Calculated properties

We ran PBE0-D3(BJ)//ωB97X-D3(BJ) on the gas-phase dissociative electron attachment e⁻ + (COF)2 → OCFCO⁻ (as loosely held pieces) + F (parent molecule: oxalyl fluoride) (remark: not checked against measurements) and found that its thermodynamic threshold (T = 0 K) is 3.06 eV.

When the gas-phase dissociative ionization e⁻ + CoH(CO) → Co(CO) + H⁺ + 2 e⁻ is calculated with r²SCAN-D4//ωB97X-D3(BJ) (remark: not checked against measurements), the thermodynamic threshold (T = 0 K) is 16.57 eV.

We ran B2GP-PLYP-D3(BJ)//ωB97X-D3(BJ) on electron-impact ion-pair formation of Si⁺ and H⁻ from gas-phase SiH (remark: not checked against measurements) and found that its thermodynamic threshold (T = 0 K) is 10.48 eV.

We ran CCSD(T)//ωB97X-D3(BJ) on dissociative ionization of gaseous PtBr(CO)<sub>2</sub> into Pt(CO)<sub>2</sub> + Br⁺ + 2 e⁻ by electron impact (remark: not checked against measurements) and found that its thermodynamic threshold (T = 0 K) is 13.18 eV.

When the gas-phase ion-pair formation e⁻ + SiH(NMe2)2 → Si(NMe2)2⁺ + H⁻ + e⁻ is calculated with B2GP-PLYP-D3(BJ)//ωB97X-D3(BJ) (remark: not checked against measurements), the thermodynamic threshold (T = 0 K) is 8.70 eV.

We ran B2GP-PLYP-D3(BJ)//ωB97X-D3(BJ) on F atom elimination from ZrF<sub>3</sub>(NH<sub>2</sub>) upon gas-phase electron capture to leave the ZrF<sub>2</sub>(NH<sub>2</sub>)⁻ anion (remark: not checked against measurements) and found that its thermodynamic threshold (T = 0 K) is 6.02 eV.

When the gas-phase dissociative ionization e⁻ + GaH2(NH2) → GaH(NH2) + H⁺ + 2 e⁻ is calculated with ωB97M-V//ωB97X-D3(BJ) (remark: not checked against measurements), the thermodynamic threshold (T = 0 K) is 16.92 eV.

When the gas-phase dissociative ionization e⁻ + ZnEtF → ZnEt⁺ + F + 2 e⁻ is calculated with r²SCAN-D4//ωB97X-D3(BJ) (remark: not checked against measurements), the thermodynamic threshold (T = 0 K) is 12.53 eV.

When the gas-phase dissociative electron attachment e⁻ + SiMeBr2 → SiMeBr + Br⁻ is calculated with PBE0-D3(BJ)//ωB97X-D3(BJ) (remark: not checked against measurements), the thermodynamic threshold (T = 0 K) is -0.40 eV.

When the gas-phase dissociative ionization e⁻ + SiHMe(OEt)2 → SiHMe(OEt)⁺ + OEt + 2 e⁻ is calculated with B2GP-PLYP-D3(BJ)//ωB97X-D3(BJ) (remark: not checked against measurements; a structure keeps a stray imaginary mode), the thermodynamic threshold (T = 0 K) is 11.37 eV.

When the reaction RuO<sub>2</sub>H(g) + e⁻ → Ru(O)H⁺(g) + O(g) + 2e⁻ is calculated with CCSD(T)//ωB97X-D3(BJ) (remark: not checked against measurements; some of this molecule's thresholds have a large triples correction; a ground state's spin is unsure), the thermodynamic threshold (T = 0 K) is 14.44 eV.

When the gas-phase dissociative electron attachment e⁻ + NiCl2(SMe2) → NiCl(SMe2)⁻ + Cl is calculated with r²SCAN-D4//ωB97X-D3(BJ) (remark: not checked against measurements; the double hybrid and the other functionals disagree), the thermodynamic threshold (T = 0 K) is 2.31 eV.

We ran r²SCAN-D4//ωB97X-D3(BJ) on the gas-phase electron-impact dissociative ionization Ir(CO)(NO) + e⁻ → NO⁺ + Ir(CO) + 2e⁻ (remark: not checked against measurements) and found that its thermodynamic threshold (T = 0 K) is 12.62 eV.

We ran B2GP-PLYP-D3(BJ)//ωB97X-D3(BJ) on the gas-phase dissociative ionization e⁻ + CoI(CO) → Co(CO) + I⁺ + 2 e⁻ (remark: not checked against measurements; includes a large, rough spin-orbit shift) and found that its thermodynamic threshold (T = 0 K) is 14.00 eV.

When the gas-phase dissociative electron attachment e⁻ + BCl(OtBu) → BCl + OtBu⁻ is calculated with B2GP-PLYP-D3(BJ)//ωB97X-D3(BJ) (remark: not checked against measurements), the thermodynamic threshold (T = 0 K) is 2.54 eV.

We ran PBE0-D3(BJ)//ωB97X-D3(BJ) on the gas-phase ion-pair formation e⁻ + BF3(NHMe2) → BF2(NHMe2)⁺ + F⁻ + e⁻ (remark: not checked against measurements) and found that its thermodynamic threshold (T = 0 K) is 8.94 eV.